Calculated properties

compound	case	functional	¹⁴N A-tensor eigenvalue of smallest magnitude [MHz]	¹⁴N A-tensor eigenvalue of intermediate magnitude [MHz]	¹⁴N HFC tensor principal value of greatest magnitude [MHz]	core spin-polarisation contribution to the ¹⁴N Fermi contact term [MHz]
h-BN	boron-site magnesium adjacent to nitrogen-site oxygen, at the measured lattice, charge +1, spin 1/2, about Cs symmetry, nucleus: N with 3 B at 1.44 to 1.45 Å, 2.43 Å from the atom with the most spin, mean of 2 alike, the lower in isotropic coupling's size of 2 such	HSE06	3.19	3.35	8.48	-1.61
AlN	aluminum-site magnesium adjacent to aluminum-site silicon, charge +1, spin 1/2, about C1 symmetry, nucleus: N with 4 Al at 1.89 to 1.90 Å, 2.91 Å from the atom with the most spin	HSE06	-0.78	-0.81	9.02	-3.16